DFT results

r2SCAN gives Ba4 Mn8 O27 Sr5 Ti1 (R-3m, rhombohedral) a mass density of 5.51 g/cm³, a decomposition energy ΔE_d (compound minus competing phases) of 54 meV per atom and a cohesive energy of 5.43 eV per atom. r2SCAN+rVV10 gives O7 Sr8 (P4/mmm, tetragonal) a mass density of 4.85 g/cm³, a decomposition energy ΔE_d (compound minus competing phases) of 59 meV per atom, a cohesive energy of 5.15 eV per atom and an electronic density of states at the Fermi level N(E_F) of 0.09 per eV per atom. As measured, NbSbO4 (Pna21) has a density of 5.68 g/cm³ (stibiocolumbite, calculated from unit cell, X-ray). r2SCAN gives stibiocolumbite (NbSbO4) a mass density of 5.67 g/cm³, a decomposition energy ΔE_d (compound minus competing phases) of -32 meV per atom and a cohesive energy of 5.69 eV per atom. r2SCAN gives Y2Os3Si5 (P4/mnc) a mass density of 9.10 g/cm³, a decomposition energy ΔE_d (compound minus competing phases) of -32 meV per atom, a cohesive energy of 6.37 eV per atom and an electronic density of states at the Fermi level N(E_F) of 0.26 per eV per atom. r2SCAN+rVV10 predicts that BaTa16Re6As4 (P4/mmm) has a mass density of 14.93 g/cm³, a cohesive energy of 7.74 eV per atom and an electronic density of states at the Fermi level N(E_F) of 0.314 per eV per atom. r2SCAN predicts that Br1 C4 Sc4 V1 (R-3m, rhombohedral) has a mass density of 4.43 g/cm³, a decomposition energy ΔE_d (compound minus competing phases) of 122 meV per atom, a cohesive energy of 6.03 eV per atom and an electronic density of states at the Fermi level N(E_F) of 0.17 per eV per atom. As measured, Mg1 Te1 (phase not stated) has a cohesive energy of 2.86 eV per atom (heats of formation). As measured, Mg1 Te1 (wurtzite, P63mc) has a density of 3.85 g/cm³. r2SCAN+rVV10 gives Mg1 Te1 (P-3m1, trigonal) a mass density of 3.81 g/cm³, a decomposition energy ΔE_d (compound minus competing phases) of 66 meV per atom and a cohesive energy of 3.12 eV per atom. In experiments on O3 S1 (phase not stated), the density is 2.285 g/cm³ (195 K). SCAN gives O3 S1 (P2_12_12_1, orthorhombic) a mass density of 2.43 g/cm³. r2SCAN+rVV10 predicts that In2 Na1 Se4 Tl1 (R-3m, rhombohedral) has a mass density of 6.38 g/cm³, a decomposition energy ΔE_d (compound minus competing phases) of 6 meV per atom and a cohesive energy of 3.28 eV per atom. r2SCAN gives Al1 C2 Hf2 Zr1 (P6_3/mmc, hexagonal) a mass density of 8.91 g/cm³, a decomposition energy ΔE_d (compound minus competing phases) of 35 meV per atom, a cohesive energy of 7.08 eV per atom and an electronic density of states at the Fermi level N(E_F) of 0.23 per eV per atom. r2SCAN gives Cu3As5TeO18 (P321) a mass density of 5.83 g/cm³, a decomposition energy ΔE_d (compound minus competing phases) of 30 meV per atom, a cohesive energy of 4.04 eV per atom and an electronic density of states at the Fermi level N(E_F) of 0.31 per eV per atom. r2SCAN+rVV10 gives Br2 C9 Mg10 N18 (P-3m1, trigonal) a mass density of 2.74 g/cm³, a decomposition energy ΔE_d (compound minus competing phases) of 32 meV per atom and a cohesive energy of 5.37 eV per atom. r2SCANh predicts that B7 Cl1 Cu16 In8 Pb1 Se31 (P1, triclinic) has a mass density of 5.78 g/cm³ and a decomposition energy ΔE_d (compound minus competing phases) of 54 meV per atom. r2SCAN predicts that Gd2 O2 Se2 V1 (R-3m, rhombohedral) has a mass density of 7.22 g/cm³, a decomposition energy ΔE_d (compound minus competing phases) of 17 meV per atom and a cohesive energy of 6.02 eV per atom. r2SCAN gives B1 Fe4 Ga2 (I4/mcm, tetragonal) a mass density of 7.51 g/cm³, a decomposition energy ΔE_d (compound minus competing phases) of 21 meV per atom, a cohesive energy of 4.51 eV per atom and an electronic density of states at the Fermi level N(E_F) of 0.44 per eV per atom. PBEsol predicts that Bi2Ti2O7 (I-42d) has a mass density of 7.43 g/cm³ and a decomposition energy ΔE_d (compound minus competing phases) of 23 meV per atom. r2SCAN predicts that Ti3Sn9O16 (C222) has a mass density of 5.54 g/cm³, a decomposition energy ΔE_d (compound minus competing phases) of 35 meV per atom and a cohesive energy of 5.21 eV per atom. r2SCAN predicts that Ca3 Li1 O12 P3 Zn1 (Cc, monoclinic) has a mass density of 3.30 g/cm³, a decomposition energy ΔE_d (compound minus competing phases) of 28 meV per atom and a cohesive energy of 5.49 eV per atom. Experiment gives Ba2TiO4 (P21/c) a density of 5.3 g/cm³ (pycnometric). r2SCAN predicts that Ba2TiO4 (Pnma) has a mass density of 5.97 g/cm³ and a cohesive energy of 6.15 eV per atom. r2SCAN+rVV10 predicts that Ge4 Se3 Te1 (Pmn2_1, orthorhombic) has a mass density of 5.62 g/cm³, a decomposition energy ΔE_d (compound minus competing phases) of 69 meV per atom and a cohesive energy of 3.49 eV per atom. r2SCAN predicts that Ni5 Si3 (C2/c, monoclinic) has a mass density of 7.03 g/cm³, a decomposition energy ΔE_d (compound minus competing phases) of 26 meV per atom, a cohesive energy of 5.13 eV per atom and an electronic density of states at the Fermi level N(E_F) of 0.49 per eV per atom. r2SCAN predicts that Ca1 O5 Se2 (C2/c, monoclinic) has a mass density of 3.61 g/cm³, a decomposition energy ΔE_d (compound minus competing phases) of 14 meV per atom and a cohesive energy of 4.22 eV per atom. r2SCAN+rVV10 predicts that Mo1 N2 (P6_3/mmc, hexagonal) (nonmagnetic calculation) has a mass density of 6.75 g/cm³, a cohesive energy of 4.91 eV per atom and an electronic density of states at the Fermi level N(E_F) of 0.224 per eV per atom. PBEsol gives Ce1 N2 Y1 (R-3m, rhombohedral) a mass density of 7.15 g/cm³, a decomposition energy ΔE_d (compound minus competing phases) of 14 meV per atom and an electronic density of states at the Fermi level N(E_F) of 0.74 per eV per atom. Experiment gives Y2Be2SiO7 (P-421m) a density of 4280 kg/m³, or 4.28 g/cm³. r2SCAN predicts that Y2Be2SiO7 (P-421m) has a mass density of 4.42 g/cm³, a decomposition energy ΔE_d (compound minus competing phases) of -18 meV per atom and a cohesive energy of 6.81 eV per atom. r2SCAN+rVV10 gives Bi5 Te7 (C2/m, monoclinic) (nonmagnetic calculation) a mass density of 6.39 g/cm³, a cohesive energy of 2.71 eV per atom and an electronic density of states at the Fermi level N(E_F) of 0.032 per eV per atom. r2SCAN gives Cu1 Mo2 O8 Rb1 (P-3, trigonal) a mass density of 4.06 g/cm³, a decomposition energy ΔE_d (compound minus competing phases) of 48 meV per atom and a cohesive energy of 5.03 eV per atom. r2SCAN gives Te1 Th3 (Pbcm, orthorhombic) a mass density of 10.44 g/cm³, a decomposition energy ΔE_d (compound minus competing phases) of 107 meV per atom, a cohesive energy of 5.54 eV per atom and an electronic density of states at the Fermi level N(E_F) of 1.08 per eV per atom. r2SCAN predicts that B1 Ba12 Pd23 (P3m1, trigonal) has a mass density of 8.71 g/cm³, a decomposition energy ΔE_d (compound minus competing phases) of 47 meV per atom, a cohesive energy of 4.06 eV per atom and an electronic density of states at the Fermi level N(E_F) of 0.24 per eV per atom. r2SCAN+rVV10 predicts that Al1 Co2 Ga1 (Fm-3m, cubic) has a mass density of 7.80 g/cm³, a decomposition energy ΔE_d (compound minus competing phases) of 2 meV per atom, a cohesive energy of 4.56 eV per atom and an electronic density of states at the Fermi level N(E_F) of 0.21 per eV per atom. r2SCAN+rVV10 gives Ba1 S5 Zn4 (P2_13, cubic) a mass density of 4.26 g/cm³, a decomposition energy ΔE_d (compound minus competing phases) of 118 meV per atom and a cohesive energy of 3.59 eV per atom. r2SCAN predicts that SmCoAl (Pnma) has a mass density of 7.04 g/cm³, a decomposition energy ΔE_d (compound minus competing phases) of 74 meV per atom and an electronic density of states at the Fermi level N(E_F) of 0.57 per eV per atom.